Computed values

Compound; Symmetry; System; Functional; Remark; Result
tetragonal Ba2 Cd1 O3; I4/mmm; on the lattice of Sr2CdO3; MS2; -; hole effective mass (harmonic mean over directions) 0.884 m0
URuGa5; P4/mmm; -; DFT (LDA); not the ground state; "D(E) averaged from about 0.2 eV below to about 0.2 eV above E_F 0.923 states/eV per atom; spin polarisation near the Fermi level -5.12 %"
CrPt6Sn; P4/mmm; -; DFT (LDA); -; net magnetization 0.34 μB/atom
Ru2NiGeSi2; P4/mmm; -; DFT (r2SCAN); -; volume per atom 12.3 Å³ per atom
monoclinic Ag3 Ir2 Ni1; C2/m; -; MACE-MPA-0 (machine-learned potential); without LO-TO splitting; highest optical phonon frequency at Γ 203 cm^-1
orthorhombic Ge2 N2 O1; Cmc2₁; +1.5% uniaxial strain along [100]; hybrid DFT (HSE06); -; "calculated E_g^dir 4.467 eV; E_strain 1.632 meV per atom; uniaxial stress σ (positive in tension) 2.686 GPa"
tetragonal Al6 Lu1 Y1; P4/mmm; -; DFT (r2SCAN); -; calculated band gap 0.00 eV
tetragonal Cd5 O1 Te4; I4̄m2; -; DFT (r2SCAN); -; volume per atom 30.2 Å³ per atom
tetragonal Ge1 Ir1 V1; P4̄2m; -; hybrid DFT (HSE06); doubtful; calculated E_g^dir 0.702 eV
monoclinic Cs1 I2 K1 O6; Pm; -; HSE06+BSE; -; "exciton binding energy (lowest direct state) 0.778 eV; energy of the first bright exciton 3.433 eV; lowest photon energy hν with α ≥ 10 μm⁻¹ 3.379 eV; optical reflectance for 589 nm light 10.46 %; index of refraction n for 589 nm light 1.956"
rhombohedral Al1 In6 Sb7; R3m; -0.75% uniaxial strain along [1-100]; DFT-PBEsol; -; "E_strain 0.331 meV per atom; uniaxial stress σ (positive in tension) -0.424 GPa"
rhombohedral Al2 Ga3 In1 N6; R3; -; DFT (r2SCAN); -; volume per atom 11.7 Å³ per atom